## In5Hf4Mg [P4/mmm]
r²SCAN results
unit-cell parameter a: 3.108 Å
c-axis length: 22.28 Å
crystallographic density Dx: 10.12 g/cc
mean nearest-neighbour (NN) spacing: 3.107 Å
minimum nearest-neighbour distance: 3.104 Å

## AlInPt4Y2, (10-10)-cut slab, thickness ≈ 8 Å, Ni substituted for the outermost Pt
PBEsol results
mean nearest-neighbour (NN) spacing: 2.518 Å
thickness d from the bottommost to the topmost atom: 5.765 Å
substituent–host NN distance in the slab: 2.446 Å

## Ga3ZnAu4La2 [C222], Y at the La position (YLa), substitution level 1/6
PBEsol results
substitution energy: 0.34 eV

## Sr4SbTe2Cl [I4/mmm]
PBEsol results
formation energy: -1.66 eV atom⁻¹